Computed values

compound; case; method; remark; QCC C_Q for Zn-67 [MHz]
low-density a-InGaZnO4 (ρ = 4.75 g/cm³); Zn atom (bonded to 4 O at 1.88 to 2.34 Å), non-defective cell, melt-quench realization 8; LAK on r²SCAN geometries; "such values missed their lab check; a learned potential made the glass; the sign means little, as η is near 1"; -36.3